formula & symmetry & system & theory & remark & me* [m_e] & measured \\
\hline
W4Se7Te & P3m1 & -1.5% biaxial strain in the (0001) plane & GFN1-xTB (tight binding) & - & 0.49 & - \\
AgRbO & I4/mmm & biaxial ε∥ = -1.5%, (001) plane & PBEsol & - & 0.49 & - \\
ordered HfGe₀.₅Si₀.₅O₄ & I4̄m2 & - & PBE & - & 0.60 & - \\
ZnSn5O6 & P4mm & - & PBE+D3(BJ) & - & 0.36 & - \\
Li₂Na₂OS & R3m & - & r2SCAN & - & 0.42 & - \\
ZrSi₆C₇ & I4̄m2 & - & GFN1-xTB (tight binding) & doubtful & 1.12 & - \\
Sc₂O₃ & R3̄c & - & PBE & - & 1.72 & - \\
Cd7S3Se2Te2 & Imm2 & +1% biaxial strain in the (010) plane & PBE+D3(BJ) & - & 0.07 & - \\
SiO₂ & Cc & pressure: 2 GPa & PBEsol & - & 0.53 & SiO2 (amorphous): electron mass 0.5 m_e (film, tunnelling effective mass, thermally grown thin oxide, Fowler-Nordheim tunnelling) \\
Sr3Zr2HfO9 & P-3m1 & - & revTPSS & - & 0.50 & - \\
ordered Ge₀.₁₂₅Si₀.₈₇₅C & P3m1 & [0001] axis strained uniaxially by +1% & rVV10 & - & 0.37 & - \\
KLiNb2O6 & R3m & +0.8% biaxial strain in the (0001) plane & SCAN & - & 1.86 & - \\
Al₅InP₆ & Cm & - & revPBE & doubtful & 0.36 & - \\
PbHfBa₂O₆ & P4/mmm & [001] axis strained uniaxially by -2.4% & r2SCAN & - & 0.23 & - \\
ordered ZnSe₀.₅Te₀.₅ & P3m1 & - & vdW-DF-C09 & - & 0.10 & - \\
IrSbTe & Pca2₁ & - & PBEsol & - & 0.57 & - \\
SnO & Pmn21 & +2% uniaxial strain along [001] & PBE+D3(BJ) & - & 0.32 & - \\
PbGeSiN₄ & I2₁2₁2₁ & - & RPBE & - & 0.16 & - \\
ordered ZnS₀.₅Se₀.₅ & P4̄m2 & biaxial ε∥ = -0.75%, (110) plane & GLLB-SC & - & 0.15 & - \\
HfSi₂O₆ & C222 & shear strain of +1.2% between the [100] and [001] directions & PBE & - & 0.59 & - \\
Be2ZnCl6 & C222 & - & PBEsol & - & 0.63 & - \\
ordered BiGa₀.₅In₀.₅S₃ & P6̄m2 & [0001] axis strained uniaxially by +1.5% & PBEsol & doubtful: the gap is so narrow that the bands may be inverted & 0.29 & - \\
ordered Hg₀.₁₂₅Zn₀.₈₇₅Se₀.₁₂₅Te₀.₈₇₅ & Pm & [001] axis strained uniaxially by +2% & r2SCAN & - & 0.11 & - \\
ordered Cd₀.₆Hg₀.₄S₀.₈Se₀.₂ & R3m & - & r2SCAN & - & 0.06 & - \\